DFT results

When Ni₈CuAg₅ (space group No. 38) is calculated with PBEsol, the magnetization M is 0.3 Bohr magnetons per atom.
We ran WC on Rb₂MnI₆ (space group No. 225) and found that its magnetization M is 0.3 Bohr magnetons per atom.
When the Ba₂FeBiO₆(110) surface (space group No. 225) (11.7 Å film) is calculated with r2SCAN+rVV10 (remark: not the ground state), the magnetization M is 0.3 Bohr magnetons per atom.
We ran r2SCAN on Y₂Fe₃Al (space group No. 194) and found that its magnetization M is 1.0 Bohr magnetons per atom.
We ran HSEsol on Cd₂CoAs₂O₈ (space group No. 2) and found that its magnetization M is 0.2 Bohr magnetons per atom.
We ran rVV10 on VPt₃S₃Se₅ (space group No. 8) and found that its magnetization M is 0.1 Bohr magnetons per atom.
We ran r2SCAN on the MnNi₅(100) surface (space group No. 65) (5.2 Å film) and found that its magnetization M is 1.3 Bohr magnetons per atom.
When the CoNiCu₂(11-20) surface (space group No. 156) (7.4 Å film) is calculated with HSE06, the magnetization M is 0.7 Bohr magnetons per atom.
We ran r2SCAN on Co₄Pt₃ (space group No. 139) and found that its magnetization M is 1.2 Bohr magnetons per atom.
We ran r2SCAN on the NiFe₂Se₄(001) surface (space group No. 12) (10.4 Å film) (remark: doubtful) and found that its magnetization M is 0.6 Bohr magnetons per atom.
When CoPd₂Ni (space group No. 160) is calculated with PBEsol, the magnetization M is 0.8 Bohr magnetons per atom.
When Cr3MnO8 (space group Cm) is calculated with r2SCAN0, the magnetization M is 0.8 Bohr magnetons per atom.
We ran r2SCAN on the Ru₃RhCo₃(11-20) surface (space group No. 160) (5.2 Å film) and found that its magnetization M is 1.2 Bohr magnetons per atom.
When a (101) surface slab of Ta₅W₄Zn (about 13 Å thick ({510} on the underlying cubic axes), with V for the outermost Ta) is calculated with PBEsol, the magnetization M is 0.1 Bohr magnetons per atom.
We ran TM on Ba₂UNiO₆ (space group No. 225) and found that its magnetization M is 0.2 Bohr magnetons per atom.
When Mg₂CeSi₂ (space group No. 123) is calculated with PBEsol, the magnetization M is 0.1 Bohr magnetons per atom.
We ran HSE06 on the Co₃PdNi₆(010) surface (space group No. 11) (5.2 Å film) and found that its magnetization M is 1.2 Bohr magnetons per atom.
We ran LDA on the NaCrF₆(001) surface (space group No. 225) (8.1 Å film) and found that its magnetization M is 0.1 Bohr magnetons per atom.
We ran rVV10 on a sheet of NpI3 (space group Cmcm) (3 layers) and found that its magnetization M is 1.0 Bohr magnetons per atom.
We ran PBEsol on SmNi₂Sb₂ (space group No. 129) (remark: not the ground state) and found that its magnetization M is 1.1 Bohr magnetons per atom.
We ran HISS on the Fe₃GaAl₂(110) surface (space group No. 123) (8.1 Å film) and found that its magnetization M is 1.3 Bohr magnetons per atom.
We ran PBEsol on Nb₂AlCo₅ (space group No. 21) and found that its magnetization M is 0.2 Bohr magnetons per atom.
We ran PBEsol on the (100) surface of Fe2MnGeN (space group I4/mcm) (5.1 Å film) (remark: not the ground state; doubtful) and found that its magnetization M is 0.9 Bohr magnetons per atom.
When Ba₈Ga₃FeSe₄ (space group No. 8) is calculated with PBEsol, the magnetization M is 0.1 Bohr magnetons per atom.
We ran HSE06 on the (010) surface of orthorhombic MnNiGe (space group Pnma) (7.3 Å film) and found that its magnetization M is 1.4 Bohr magnetons per atom.
When CuS₂C₂O₆F₆ (space group No. 2) is calculated with LDA, the magnetization M is 0.0 Bohr magnetons per atom.
We ran PBEsol+SOC on Co₂Pt₃Cu (space group No. 123) and found that its magnetization M is 0.8 Bohr magnetons per atom.
We ran MS-PBEl on ordered Mn₂Zr₀.₅Ti₀.₅Se₄ (space group No. 2) and found that its magnetization M is 1.4 Bohr magnetons per atom.
We ran HSE06 on a (111) surface slab of DyAl₃ (about 7 Å thick, with La for the outermost Dy) (remark: doubtful) and found that its magnetization M is 0.4 Bohr magnetons per atom.
When HoTl₃ (space group No. 221) is calculated with r2SCAN, the magnetization M is 1.0 Bohr magnetons per atom.
When the (110) surface of HoSb (space group Fm-3m) (4.3 Å film) is calculated with PBEsol, the magnetization M is 1.9 Bohr magnetons per atom.
We ran r2SCAN on the PdNi₂(0001) surface (space group No. 164) (12.4 Å film) and found that its magnetization M is 0.6 Bohr magnetons per atom.